[HSE06] orthorhombic Si2N2O (space group Cmc21, orthorhombic), B_Si-C_N, most stable configuration of each charge state (remark: the supercell may bias an open shell's anisotropy; not checked against measurements): change in defect formation energy at -1.5% volumetric strain under hydrostatic deformation, charge state -1, Fermi level at the VBM = -18 meV, change in defect formation energy at +1.5% volumetric strain under hydrostatic deformation, charge state -1, Fermi level at the VBM = 29 meV, ΔE_form (-2% biaxial strain, (001) plane, q = -1, EF at VBM) = -59 meV, ΔE_form (+2% biaxial strain, (001) plane, q = -1, EF at VBM) = 130 meV, formation energy relative to the unstrained crystal at -1% strain under [100] uniaxial stress, charge -1, Fermi energy at the valence band edge = -20 meV, formation energy relative to the unstrained crystal at +1% strain under [100] uniaxial stress, charge -1, Fermi energy at the valence band edge = 18 meV